Task: estimate the r2SCAN result for Si: silicon with 1 B and 1 C added, in charge state +1, structure 4bbdd0.
Answer: E − E_initial -0.46 eV

Q: What does PBEsol give for HfO2: monoclinic HfO2 with 1 O and 4 H added, in charge state +2, structure bfb0ff?
A: The E − E_initial is -0.28 eV.